According to r2SCAN, an O atom (bonded to 2 Ga and 1 Zn; 3.25 Å from the defect) at an O vacancy (charge 0; the missing O was bonded to 1 In and 2 Ga; nearest metals In at 1.6 Å, Ga at 1.6 Å, Ga at 2.5 Å, Ga at 3.3 Å and Ga at 3.6 Å) in low-density amorphous InGaZnO4 (4.75 g/cm³) (remark: not checked against measurements; a learned potential made the glass; includes a lasting rearrangement of the glass; with the core hole its sign may differ) has an O 1s BE shift (initial state only) vs. mean O BE of the defect-free film of -0.10 eV and a defect-induced initial-state shift in the O 1s binding energy of the same atom of -0.52 eV.
According to r2SCAN, an O atom (bonded to 4 In; 3.12 Å from the defect) at an O vacancy (charge 0; the missing O was bonded to 4 In; nearest metals In at 2.0 Å, In at 2.0 Å, In at 2.4 Å, In at 2.7 Å and In at 4.0 Å) in glassy In2O3 (remark: not checked against measurements; a learned potential made the glass; it may ionize in a larger cell; with the core hole its sign may differ) has an O 1s BE shift (initial state only) vs. mean O BE of the defect-free film of 0.18 eV and a defect-induced initial-state shift in the O 1s binding energy of the same atom of -0.14 eV.
According to r2SCAN, an O atom (bonded to 2 Ga and 1 Zn; 3.44 Å from the defect) at interstitial H (charge -1; as H on metal; nearest metals Ga at 1.5 Å, Zn at 2.6 Å, Ga at 3.0 Å, Ga at 3.0 Å and Ga at 3.1 Å) in amorphous In-Ga-Zn oxide (In:Ga:Zn = 1:3:2) (remark: not checked against measurements; a learned potential made the glass; usually not the lowest form at this charge; without the cell's charged background, about 0.2 eV higher per unit of positive charge; with the core hole its sign may differ) has an O 1s BE shift (initial state only) vs. mean O BE of the defect-free film of 0.18 eV and a defect-induced initial-state shift in the O 1s binding energy of the same atom of -0.02 eV.
According to r2SCAN, an O atom (bonded to 1 In, 2 Ga and 1 Zn; 2.72 Å from the defect) at interstitial H (charge -1; as a hydroxyl; nearest metals Ga at 2.4 Å, Zn at 2.5 Å, Zn at 2.6 Å, Zn at 2.7 Å and Ga at 2.9 Å) in amorphous mixed oxide of indium, gallium and zinc in the atomic proportions 1:3:6 (remark: not checked against measurements; a learned potential made the glass; metals trap two of the electrons, and in HSE06 such forms are almost never as stable as charge +1; includes a lasting rearrangement of the glass; without the cell's charged background, about 0.2 eV higher per unit of positive charge; with the core hole its sign may differ) has an O 1s BE shift (initial state only) vs. mean O BE of the defect-free film of 0.28 eV and a defect-induced initial-state shift in the O 1s binding energy of the same atom of -0.29 eV.
At the r2SCAN level, an O atom (bonded to 4 In; 3.62 Å from the defect) at interstitial H (charge -1; as a hydroxyl; nearest metals In at 2.4 Å, Zn at 2.5 Å, In at 2.5 Å, In at 2.8 Å and In at 2.9 Å) in amorphous mixed oxide of indium, gallium and zinc in the atomic proportions 4:1:1 (remark: not checked against measurements; a learned potential made the glass; metals trap two of the electrons, and in HSE06 such forms are almost never as stable as charge +1; includes a lasting rearrangement of the glass; without the cell's charged background, about 0.2 eV higher per unit of positive charge; with the core hole its sign may differ) shows an O 1s BE shift (initial state only) vs. mean O BE of the defect-free film of -0.07 eV and a defect-induced initial-state shift in the O 1s binding energy of the same atom of -0.10 eV.
According to r2SCAN, an O atom (bonded to 2 In and 1 Ga; 2.88 Å from the defect) at an O vacancy holding two H (charge 0; as two H on metals; the missing O was bonded to 3 In; nearest metals In at 2.0 Å, In at 2.2 Å, In at 2.3 Å, Ga at 3.0 Å and Zn at 3.1 Å) in amorphous mixed oxide of indium, gallium and zinc in the atomic proportions 4:2:3 (remark: not checked against measurements; a learned potential made the glass; with the core hole its sign may differ) has an O 1s BE shift (initial state only) vs. mean O BE of the defect-free film of -0.35 eV and a defect-induced initial-state shift in the O 1s binding energy of the same atom of 0.04 eV.
At the r2SCAN level, an O atom (bonded to 2 In and 1 Ga; to 3 In and 1 Ga without the defect; 3.80 Å from the defect) at interstitial H (charge -1; as a hydroxyl; nearest metals Ga at 2.5 Å, Ga at 2.5 Å, Ga at 2.5 Å, In at 2.5 Å and Ga at 3.1 Å) in amorphous In-Ga oxide (In:Ga = 1:1) (remark: not checked against measurements; a learned potential made the glass; metals trap two of the electrons, and in HSE06 such forms are almost never as stable as charge +1; includes a lasting rearrangement of the glass; without the cell's charged background, about 0.2 eV higher per unit of positive charge; with the core hole its sign may differ) shows an O 1s BE shift (initial state only) vs. mean O BE of the defect-free film of -0.41 eV and a defect-induced initial-state shift in the O 1s binding energy of the same atom of -0.08 eV.
At the r2SCAN level, an O atom (bonded to 1 In and 2 Ga; 3.54 Å from the defect) at an O vacancy holding one H (charge +1; as H on metal; the missing O was bonded to 1 In and 2 Ga; nearest metals Ga at 2.0 Å, In at 2.0 Å, Ga at 2.4 Å, Ga at 3.5 Å and Zn at 3.5 Å) in amorphous mixed oxide of indium, gallium and zinc in the atomic proportions 2:3:1 (remark: not checked against measurements; a learned potential made the glass; without the cell's charged background, about 0.2 eV higher per unit of positive charge; with the core hole its sign may differ) shows an O 1s BE shift (initial state only) vs. mean O BE of the defect-free film of -0.09 eV and a defect-induced initial-state shift in the O 1s binding energy of the same atom of 0.08 eV.
At the r2SCAN level, an O atom (bonded to 2 Ga and 1 Zn; 3.98 Å from the defect) at an O vacancy holding one H (charge -1; as H on metal; the missing O was bonded to 3 Ga; nearest metals In at 1.6 Å, Zn at 1.7 Å, In at 2.6 Å, Ga at 2.7 Å and Zn at 3.9 Å) in amorphous In-Ga-Zn oxide (In:Ga:Zn = 1:2:1) (remark: not checked against measurements; a learned potential made the glass; metals trap two of the electrons, and in HSE06 such forms are almost never as stable as charge +1; without the cell's charged background, about 0.2 eV higher per unit of positive charge; with the core hole its sign may differ) shows an O 1s BE shift (initial state only) vs. mean O BE of the defect-free film of 0.16 eV and a defect-induced initial-state shift in the O 1s binding energy of the same atom of -0.04 eV.
According to r2SCAN, an O atom (bonded to 2 In and 2 Zn; 2.63 Å from the defect) at interstitial H (charge -1; as H on metal; nearest metals In at 1.8 Å, In at 2.5 Å, In at 2.9 Å, In at 3.2 Å and Zn at 3.3 Å) in amorphous mixed oxide of indium, gallium and zinc in the atomic proportions 2:1:3 (remark: not checked against measurements; a learned potential made the glass; usually not the lowest form at this charge; without the cell's charged background, about 0.2 eV higher per unit of positive charge; with the core hole its sign may differ) has an O 1s BE shift (initial state only) vs. mean O BE of the defect-free film of -0.05 eV and a defect-induced initial-state shift in the O 1s binding energy of the same atom of -0.13 eV.
According to r2SCAN, an O atom (bonded to 2 In and 1 Ga; 3.34 Å from the defect) at an O vacancy (charge 0; the missing O was bonded to 2 In and 1 Ga; nearest metals In at 1.6 Å, In at 1.8 Å, In at 2.7 Å, Ga at 2.8 Å and Ga at 3.4 Å) in amorphous mixed oxide of indium, gallium and zinc in the atomic proportions 2:1:1 (remark: not checked against measurements; a learned potential made the glass; with the core hole its sign may differ) has an O 1s BE shift (initial state only) vs. mean O BE of the defect-free film of 0.01 eV and a defect-induced initial-state shift in the O 1s binding energy of the same atom of 0.28 eV.
At the r2SCAN level, an O atom (bonded to 3 In; 3.80 Å from the defect) at interstitial H (charge +1; as a hydroxyl; nearest metals In at 2.5 Å, In at 2.6 Å, In at 2.8 Å, In at 2.9 Å and In at 2.9 Å) in amorphous In-Ga-Zn oxide (In:Ga:Zn = 10:1:1) (remark: not checked against measurements; a learned potential made the glass; the structure isn't a minimum in HSE06; includes a lasting rearrangement of the glass; without the cell's charged background, about 0.2 eV higher per unit of positive charge; with the core hole its sign may differ) shows an O 1s BE shift (initial state only) vs. mean O BE of the defect-free film of -0.21 eV and a defect-induced initial-state shift in the O 1s binding energy of the same atom of -0.18 eV.
According to r2SCAN, an O atom (neighbours Ga at 1.89 Å (which has 4 O), Ga at 1.91 Å (4 O), Ga at 1.96 Å (5 O); 2.47 Å from the defect) at an O vacancy (charge +2; the missing O was bonded to 3 Ga; nearest metals Ga at 2.2 Å, Ga at 2.2 Å, Ga at 2.8 Å, Ga at 3.3 Å and Zn at 3.4 Å) in amorphous gallium zinc oxide with an atomic Ga:Zn ratio of 2:1 (remark: not checked against measurements; a learned potential made the glass; includes a lasting rearrangement of the glass; without the cell's charged background, about 0.2 eV higher per unit of positive charge; with the core hole its sign may differ) has an O 1s BE shift (initial state only) vs. mean O BE of the defect-free film of 0.22 eV and a defect-induced initial-state shift in the O 1s binding energy of the same atom of 0.75 eV.
At the r2SCAN level, an O atom (bonded to 2 In and 2 Zn; 2.80 Å from the defect) at interstitial H (charge -1; as H on metal; nearest metals Zn at 1.7 Å, Zn at 1.7 Å, In at 2.6 Å, Zn at 2.8 Å and Zn at 3.0 Å) in amorphous indium zinc oxide with an atomic In:Zn ratio of 1:3 (remark: not checked against measurements; a learned potential made the glass; usually not the lowest form at this charge; includes a lasting rearrangement of the glass; without the cell's charged background, about 0.2 eV higher per unit of positive charge; with the core hole its sign may differ) shows an O 1s BE shift (initial state only) vs. mean O BE of the defect-free film of 0.23 eV and a defect-induced initial-state shift in the O 1s binding energy of the same atom of -0.13 eV.
According to PBEsol on HSE06 geometries, the model's only O atom bonded to three Hf in the amorphous SiO2 on the channel's lower face in a stack of Si0.75Ge0.25(001) channel strained to Si with HfO2/SiO2 as gate dielectric (remark: atoms' shifts narrowly missed their lab check; one small model of the interface; the alloy is an ordered stand-in; includes this model's interface dipole) has an initial-state O 1s binding-energy shift (relative to the mean line inside the amorphous SiO2 on the channel's upper face) of 0.03 eV.
According to r2SCAN, an O atom (bonded to 3 In and 1 Zn; 3.49 Å from the defect) (the higher in shift of 2 such) at an O vacancy (charge 0; the missing O was bonded to 1 In and 3 Zn; nearest metals Zn at 1.5 Å, Zn at 1.7 Å, Zn at 1.7 Å, Zn at 2.7 Å and In at 3.0 Å) in amorphous indium zinc oxide with an atomic In:Zn ratio of 1:1 (remark: not checked against measurements; a learned potential made the glass; it may ionize in a larger cell; includes a lasting rearrangement of the glass; with the core hole its sign may differ) has an O 1s BE shift (initial state only) vs. mean O BE of the defect-free film of -0.17 eV and a defect-induced initial-state shift in the O 1s binding energy of the same atom of 0.10 eV.
According to r2SCAN, an O atom (bonded to 2 In and 1 Ga; 3.36 Å from the defect) at interstitial H (charge +1; as a hydroxyl; nearest metals Zn at 2.5 Å, Zn at 2.6 Å, In at 2.6 Å, In at 2.6 Å and In at 2.8 Å) in amorphous mixed oxide of indium, gallium and zinc in the atomic proportions 5:1:6 (remark: not checked against measurements; a learned potential made the glass; without the cell's charged background, about 0.2 eV higher per unit of positive charge; with the core hole its sign may differ) has an O 1s BE shift (initial state only) vs. mean O BE of the defect-free film of 0.24 eV and a defect-induced initial-state shift in the O 1s binding energy of the same atom of -0.02 eV.
According to r2SCAN, an O atom (bonded to 4 Zn; 3.56 Å from the defect) at an O vacancy holding one H (charge -1; as H on metal; the missing O was bonded to 2 Ga and 1 Zn; nearest metals Zn at 1.6 Å, Ga at 1.8 Å, Zn at 3.0 Å, Ga at 3.2 Å and Zn at 3.3 Å) in amorphous gallium zinc oxide with an atomic Ga:Zn ratio of 1:2 (remark: not checked against measurements; a learned potential made the glass; metals trap two of the electrons, and in HSE06 such forms are almost never as stable as charge +1; without the cell's charged background, about 0.2 eV higher per unit of positive charge; with the core hole its sign may differ) has an O 1s BE shift (initial state only) vs. mean O BE of the defect-free film of -0.40 eV and a defect-induced initial-state shift in the O 1s binding energy of the same atom of -0.20 eV.
According to r2SCAN, an O atom (bonded to 3 Ga; 2.79 Å from the defect) at an O vacancy (charge +2; the missing O was bonded to 4 Ga; nearest metals Ga at 2.1 Å, Ga at 2.1 Å, Ga at 2.1 Å, Ga at 2.2 Å and Ga at 3.3 Å) in amorphous In-Ga oxide (In:Ga = 1:2) (remark: not checked against measurements; a learned potential made the glass; without the cell's charged background, about 0.2 eV higher per unit of positive charge; with the core hole its sign may differ) has an O 1s BE shift (initial state only) vs. mean O BE of the defect-free film of 0.24 eV and a defect-induced initial-state shift in the O 1s binding energy of the same atom of 0.20 eV.
According to r2SCAN, an O atom (bonded to 2 In and 2 Zn; 2.96 Å from the defect) at an O vacancy holding one H (charge +1; as H on metal; the missing O was bonded to 1 In, 1 Ga and 2 Zn; nearest metals In at 2.0 Å, Zn at 2.3 Å, Zn at 2.4 Å, Ga at 2.7 Å and Zn at 3.5 Å) in amorphous mixed oxide of indium, gallium and zinc in the atomic proportions 1:1:2 (remark: not checked against measurements; a learned potential made the glass; includes a lasting rearrangement of the glass; without the cell's charged background, about 0.2 eV higher per unit of positive charge; with the core hole its sign may differ) has an O 1s BE shift (initial state only) vs. mean O BE of the defect-free film of 0.51 eV and a defect-induced initial-state shift in the O 1s binding energy of the same atom of 0.01 eV.
At the r2SCAN level, an O atom (neighbours Ga at 1.78 Å (which has 4 O), In at 2.15 Å (6 O), In at 2.15 Å (5 O); 3.81 Å from the defect) at interstitial H (charge -1; as H on metal; nearest metals In at 1.8 Å, In at 1.9 Å, Ga at 3.1 Å, In at 3.2 Å and In at 3.4 Å) in amorphous In-Ga oxide (In:Ga = 3:1) (remark: not checked against measurements; a learned potential made the glass; usually not the lowest form at this charge; includes a lasting rearrangement of the glass; without the cell's charged background, about 0.2 eV higher per unit of positive charge; with the core hole its sign may differ) shows an O 1s BE shift (initial state only) vs. mean O BE of the defect-free film of -0.22 eV and a defect-induced initial-state shift in the O 1s binding energy of the same atom of -0.64 eV.